Crystal & Theory & Shortest interatomic distance across the interface [angstrom] & Interface dipole potential step ΔV [eV] \\
\hline
I4/mmm TaNi2(001) on P42/mnm GeO2(100) & r²SCAN+rVV10 & 1.88 & -0.90 \\